Formula	Space group	System	Functional	Remark	Result
intermetallic ScHfRuNi	#216	point defect Co_Ru, 1/8 substitution	HSE	-	DOS within ~0.4 eV of EF 0.516 states/eV per atom
GePt₂Si	#26	-	rMS-RPBEl	-	DOS within ~0.4 eV of EF 0.261 states/eV per atom
PdNiCuIn2	P3m1	Ag substituting for Pd (next to 4 Cu, 4 In and 3 Ni), 25% Ag	r²SCAN+rVV10	-	DOS within ~0.4 eV of EF 0.447 states/eV per atom
intermetallic Ir₃Pt	#139	neutral point defect Cᵢ, 32 atoms per supercell	rev-vdW-DF2	-	DOS within ~0.4 eV of EF 1.078 states/eV per atom
TiV2	Fd-3m	Ta substituting for Ti, 1 in 8	SCAN	-	DOS within ~0.4 eV of EF 2.072 states/eV per atom
tantalum niobium cobalt phosphide (Ta₃NbCo₄P₄)	#6	-	r²SCAN	-	DOS within ~0.4 eV of EF 0.653 states/eV per atom; alloy formation enthalpy from the Pnma parent compounds TaCoP and NbCoP -1.314 meV atom⁻¹
molybdenum silicide (MoSi)	#129	neutral point defect Hᵢ, 32 atoms per supercell	HISS	-	DOS within ~0.4 eV of EF 0.264 states/eV per atom
YMn2Al2C	P4/mmm	-	HSE	-	DOS within ~0.4 eV of EF 0.327 states/eV per atom; spin polarization near the Fermi level -6.99 %; largest local spin magnetic moment μ_spin 1.944 μ_B
A15 AlV₃	-	-	SOGGA	-	DOS within ~0.4 eV of EF 1.466 states/eV per atom; spin polarization near the Fermi level -4.06 %; largest local spin magnetic moment μ_spin 0.194 μ_B
calcium indium oxide (CaIn₅O₈)	#216	point defect Zn_In (4-fold site), 1/20 substitution	r²SCAN	doubtful: the k-mesh, or the interpolation on it, may be too coarse	DOS within ~0.4 eV of EF 0.080 states/eV per atom
platinum palladium boride (Pt₂Pd₄B)	#70	neutral point defect V_B, 28 atoms per supercell	GGA-PBEsol	-	DOS within ~0.4 eV of EF 1.169 states/eV per atom
hafnium titanium telluride (Hf₂TiTe₆)	#164	-	r²SCAN	-	DOS within ~0.4 eV of EF 0.314 states/eV per atom